First-principles data

a two-atom system of uncharged Ge and Os in free space (lowest electronic state found, relative to the separate atoms) was studied in scalar-relativistic CCSD(T) (remark: not checked against measurements), where its potential energy of interaction with the atoms 0.9 Å apart equals 292.1 eV. Within DFT-HSE06, an interstitial N2 molecule in amorphous In-Ga-Zn oxide (In:Ga:Zn = 5:1:3) (at a site beside a void where it rests at charge 0 as an N2 molecule, with N bonded to Zn at 2.24 Å, and N bonded to no metal, Fermi level at the conduction band minimum, against N2 gas) (remark: a learned potential made the glass; not checked against measurements; without dispersion; one site in one model) is found to have a charged-state formation energy (q = 0) of 1.84 eV. Within DFT-PBEsol, Al-doped rutile TiO₂ with 2 Al replacing Ti and 1 O vacancy per 8 formula units (lowest arrangement found, (110) film clamped to the lattice of IrO2, space group Cm, the ideal rutile cell's axes a ≤ b, single domain at 0 K and fixed strain) (remark: the same calculation in r2SCAN+rVV10 missed its lab check; the cell is polar, so this may be a frozen ferroelectric's response; undoped rutile TiO2 comes out much too soft) is found to have a large-signal out-of-plane permittivity over ±1 MV/cm of 30.1, a field-induced polarization perpendicular to the film at 1 MV/cm, for the stiffer field polarity of 2.48 μC cm⁻² and a stored energy density U (E = 1 MV/cm, out of plane, stiffer polarity) of 1.23 J/cm³. Within HISS, Cu in an interstitial position in alpha-quartz SiO₂ (net spin 1 μB at charge 0 and 0 μB at charge -1, in a metastable form at charge 0) (remark: one charge is never the lowest (negative U); such values missed their lab check) is found to have an emission FWHM at 0 K for electron capture in charge state 0 of 0.59 eV and an emission linewidth at 0 K for hole capture by the -1 charge state of 0.56 eV. Al3Lu in Pm-3m (0.2 at.% excess Lu) was studied in PBEsol + transition-state theory with r2SCAN vibrations (remark: the same calculation in r2SCAN missed its lab check on diffusion in compounds; a lower path may exist), where its local Arrhenius slope at 300 °C, as an activation energy, of the net-transport (not tracer) diffusivity of Al equals 1.75 eV, its log₁₀(D / cm² s⁻¹) for net Al transport at 100 °C (non-tracer) equals -26.1, its log₁₀(D / cm² s⁻¹) for net Al transport at 300 °C (non-tracer) equals -17.9 and its log₁₀(D / cm² s⁻¹) for net Al transport at 400 °C (non-tracer) equals -15.6. Within ωB97M-V//ωB97X-D3(BJ), gaseous Cu(O2CH)2 (name: bis(formato)copper) is found to have a Cu 3d character of the added electron's orbital after structural rearrangement of the anion of 65 %, a Cu 4s character of the added electron's orbital after structural rearrangement of the anion of 16 %, an O 2p character of the added electron's orbital after structural rearrangement of the anion of 16 % and an RMS radius of the excess-electron orbital in the rearranged anion of 1.3 Å. Ge at the N position in 2H-AlN (charge 0, spin 1/2, about C1 symmetry, nucleus: N with 4 Al at 1.88 to 1.91 Å, 3.14 Å from the atom with the most spin, mean of 2 alike) was studied in PBEsol on HSE06 geometries, where its a_iso(¹⁴N) equals 10.7 MHz, its ¹⁴N dipolar HFCC A_dip (A∥ = A_iso + 2A_dip) equals 3.78 MHz, its quadrupolar coupling constant C_Q for nitrogen-14 equals 0.28 MHz and its atomic spin population (Voronoi partitioning) equals 0.075 electrons. An O atom (bonded to 1 In and 4 Zn at 1.98 to 2.45 Å) in In-Zn-O in the amorphous phase (In:Zn at. ratio 1:3) (defect-free, quenched sample 2) was studied in HSE06 on r2SCAN geometries (remark: such values missed their lab check; a learned potential made the glass), where its ¹⁷O quadrupole coupling constant (C_Q) equals 3.48 MHz.